DFT-r2SCAN run on Au1 Mg3 Rh1 (Cmcm) finished: spectral width of the hyperbolic regime = 0.00 eV, ⟨ε2^inter⟩ (800–2500 nm) = 30
DFT-HSE06 run on Rb3VTe2S2 (Fmm2) finished: calculated band gap = 1.8 eV
DFT-r2SCAN run on Al1 Mg1 Ni1 (Imma) finished: modulus of the nickel nuclear quadrupole coupling e²Qq/h = 14.3 MHz, maximum nickel nuclear quadrupole resonance (NQR) frequency = 7.23 MHz, Vzz(Al) = -2.71 ×10²¹ V/m², Al quadrupolar asymmetry parameter ηQ = 0.43, modulus of the aluminum nuclear quadrupole coupling e²Qq/h = 9.62 MHz, maximum aluminum nuclear quadrupole resonance (NQR) frequency = 2.79 MHz
DFT-r2SCAN run on Am1 F8 Fr2 (I4/mmm) finished: 6d-projected electron count per Am site in the occupied bands = 1.1, VBM-referenced center of mass of the occupied Am 6d partial DOS = -2.87 eV, 5f-projected electron count per Am site in the occupied bands = 5.4, VBM-referenced center of mass of the occupied Am 5f partial DOS = -1.47 eV, 2p-projected electron count per F site in the occupied bands = 5.4, VBM-referenced center of mass of the occupied F 2p partial DOS = -1.47 eV
DFT-r2SCAN run on ordered Ba0.75Sr0.25Mg (P4/mmm) finished: cell volume per atom = 41 Å^3/atom
r2SCAN+U+rVV10 run on Cl6 Sr1 Ti1 Tl1 (Cc) finished: volume magnetization μ0M = 0.050 T
r2SCAN+rVV10 run on Cl6 In2 Sn1 Zn1 (P1) finished: average QTAIM atomic volume of Zn = 12.4 Å3, average QTAIM atomic volume of In = 30.2 Å3, average QTAIM atomic volume of Sn = 25.1 Å3, average QTAIM atomic volume of Cl = 30.4 Å3
DFT-r2SCAN run on Ba3 Ga2 Si4 (C2/m) finished: average Bader charge of Ba = 1.14 e, average Bader charge of Ga = -0.34 e, average Bader charge of Si = -0.69 e
DFT-r2SCAN run on PtInGa4 (P21/m) finished: Fermi-level density of states g(EF) in the presence of SOC = 0.30 per eV per atom
DFT-r2SCAN run on LaRhPd (Imma) finished: 4d-projected electron count per Pd site in the occupied bands = 9.2, mean energy of the filled palladium 4d states measured from the Fermi level = -3.37 eV
r2SCAN+rVV10 run on Ba1 Pd1 Si1 Sr1 (R3m) finished: 5p-projected electron count per Ba site in the occupied bands = 6.0, mean energy of the filled barium 5p states measured from the Fermi level = -14.05 eV, 4d-projected electron count per Pd site in the occupied bands = 9.4, mean energy of the filled palladium 4d states measured from the Fermi level = -3.32 eV, 3p-projected electron count per Si site in the occupied bands = 3.6, mean energy of the filled silicon 3p states measured from the Fermi level = -2.05 eV
DFT-HSE06 run on ordered BaZnGe0.5Si0.5 (P-6m2) finished: calculated band gap = 0.0 eV